DFT results

Ti3B2 in P4/mbm, (101)-oriented surface
functional: PBEsol
surface energy: 2.83 J/m^2